Calculated properties

At the harmonic transition-state theory on RPBE//rev-vdW-DF2 level, the reaction MoO2Cl2* → MoO2Cl* + Cl* on Mo(110) precovered with 8.0 Cl per nm² (1.12 nm² cell) (remark: the layer rearranges into a higher form than its reference, and a lower one may exist; may be too fast, as any rise to the separated fragments isn't counted) shows a base-10 logarithm of the reaction probability per incident gas molecule at 300 °C, if not blocked by the layer of -21.3.

At the harmonic transition-state theory on RPBE//rev-vdW-DF2 level, the decomposition of surface-bound HCOOH to surface-bound HCOO and H on Rh(111) with 4.0 coadsorbed C atoms per nm² (cell cross-section 1.01 nm^2) (remark: any barrier to entering the layer is left out) shows a base-10 logarithm of the reaction probability per incident gas molecule at 300 °C, if not blocked by the layer of -8.4.

At the harmonic transition-state theory on optB88-vdW//rev-vdW-DF2 level, the reaction Ru(EtCp)(dmpd)* → Ru(EtCp)* + dmpd* on Ru(0001) precovered with 0.6 dmpd per nm² (1.59 nm² cell, dmpd: 2,4-dimethylpentadienyl) (remark: the same calculation in rev-vdW-DF2 missed its lab check on clean surfaces' barriers; the path may rise further; any barrier to entering the layer is left out; only an estimate, as no saddle converged; may be too fast, as any rise to the separated fragments isn't counted; further bonds break past the saddle) shows a base-10 logarithm of the reaction probability per incident gas molecule at 300 °C, if not blocked by the layer of -1.8.